Simulation summary

bare Mo(110) versus amorphous Al2O3 with 7.2 OH per nm², initial uptake of trimethylgallium after the inhibitor aniline (100 Pa; a layer with a one-molecule gap in each cell wherever it stays), precursor at 10 Pa by transition-state theory on optB88-vdW//r²SCAN+rVV10 (no better than guessing on published processes) (remark: r2SCAN+rVV10 missed its lab check on sticking probabilities; first steps on ideal surfaces, not a film's selectivity; one patch of a glass that a learned potential made; the slab has a lower form; this approach missed its lab check on selectivity; uptake on Mo(110) may be too high) => log10 of the uptake rate on Mo(110) over that on Al2O3 (150 °C) 0.0